MnO (I-4m2), +1.5% biaxial strain in the (001) plane, other dimensions held
functional: PBE+U
largest spin moment on one atom: 4.447 μB
measured: unstrained MnO (Fm-3m): ordered moment = 4.58 μB (for Mn)

Ru2MnSn (Fm-3m)
functional: r²SCAN
remark: not the ground state
volume: 14.9 Å³ per atom

Cs2Au2Br5I (Fmm2, no. 42)
functional: PET-OMat-S (machine-learned potential)
volume: 38.8 Å³ per atom

ScAu2 (P6/mmm, no. 191), at 3 GPa
functional: revTPSS
theoretical band gap: 0.00 eV

ZnMn2Se4 (Fd-3m, no. 227)
functional: GGA-PBE
net moment: 1.13 μB per atom

SnHfS4 (Cmmm)
functional: r²SCAN
remark: doubtful: it includes the strain energy of another functional's geometry
energy of formation: -1.03 eV per atom

Cu2ClBr (Amm2)
functional: GGA-PBEsol
density: 5.896 g/cm³
mean distance to the nearest neighbour: 2.507 Å
lattice constant a: 3.457 Å
lattice constant b: 3.504 Å
lattice constant c: 11.28 Å
mean distance from the Cu site to its first shell of neighbours: 2.704 Å

HfZrV2O8 (C222, no. 21)
functional: GGA-PBE
net moment: 0.17 μB per atom